Computed values

Calculations on CaDyNi3P3O [No. 129] with r2SCAN (remark: 4f moments left out) yield a net magnetic moment of 0.00 μB per atom.
With r2SCAN+rVV10, we obtain for Cs4CdTe3 [No. 136] a net magnetic moment of 0.00 μB per atom.
Calculations on K5MnZrNbO5F6 [P4] with r2SCAN+U+rVV10 yield a net magnetic moment of 0.00 μB per atom.
Calculations on Si2As [No. 166] with r2SCAN+rVV10 yield a net magnetic moment of 0.00 μB per atom.